Calculated properties

Li2MgGeO4 (space group Pmn21) / DFT-HSE06 / heat of formation -2.25 eV atom⁻¹
Sc2WC2 (space group C2/c) / the bands' velocities (r2SCAN, with PBEsol's spin-orbit correction) / r2SCAN plasma energy including any spin-orbit correction 2.93 eV
KCdAs (space group P4/nmm, No. 129) / r2SCAN+rVV10 / mass per unit volume 4.65 g/cm3 / formation energy with respect to competing phases -116 meV atom⁻¹ / energy of cohesion 2.33 eV atom⁻¹
AgCuAl2Se4 (space group I-42m, No. 121) / DFT-HSE06 / maximum directional lattice thermal conductivity κ_lat at T = 300 K (BTE with HSE06 force constants) 3.01 W/m-K
TiOF (space group Pmn21) / rev-vdW-DF2 / volume 11.6 A^3/atom
LiHfON (space group I4_1md, No. 109) / DFT-r2SCAN / modulus of elasticity in shear 102 GPa / Young's modulus 251 GPa
La2Ir9B6 (space group P6/mmm, No. 191) / r2SCAN, intrinsic part, bands filled at 300 K / SHC for spin along the spin-current direction (r2SCAN) 67 ħ/e S/cm / σSH (r2SCAN) -227 ħ/e S/cm
U2Ga3Al (space group P6_3/mmc, No. 194) / DFT-r2SCAN / plasma frequency anisotropy ωp,mid/ωp,max along the principal axes 0.89 / integrated solar absorptance A_sol of an optically flat surface 40 % / light transmittance τv of a layer of thickness 10 nm under daylight illumination 15.5 % / −ε1/ε2 at 555 nm 0.06 / reflectance at 555 nm 60 % / 555 nm reflectivity contrast between light polarizations 0 points
Zn3Al2(01-12) surface (space group R-3m, No. 166) / DFT-r2SCAN / surface energy per unit area 0.83 J/m²
MgHgZn2Se4 (space group I-42m, No. 121) / DD-RSH-CAM with spin-orbit coupling / calculated band-gap energy 2.34 eV
Mg4GeSi (space group R-3m, No. 166) / DFT-r2SCAN / net spin moment 0.00 μB/atom
Li3Co3Ge6O16 (space group P2_1, No. 4) / r2SCAN+U, with HSE06's ε∞ / highest piezoelectric coupling k² for thickness-longitudinal vibration 0.1 % / g33,max 7.08 mV m/N / maximum energy harvesting figure of merit e31,f²/ε 0.1 GPa / k²_max (thickness-shear mode) 0.1 %
In4Sb3As (space group I-42m, No. 121) / r2SCAN+rVV10 / bulk modulus 49 GPa
Y3AlO (space group Pm-3m, No. 221) / DFT-r2SCAN / mass per unit volume 4.89 g/cm3 / formation energy with respect to competing phases 12 meV atom⁻¹ / energy of cohesion 5.24 eV atom⁻¹ / density of states at the Fermi energy 0.57 per eV per atom
NdNiPt2Si (space group P4mm, No. 99) / DFT-r2SCAN / mass per unit volume 12.13 g/cm3 / formation energy with respect to competing phases 17 meV atom⁻¹ / density of states at the Fermi energy 0.51 per eV per atom
SrCaSn (space group Pnma, No. 62) / DFT-HSE06 / heat of formation -0.75 eV atom⁻¹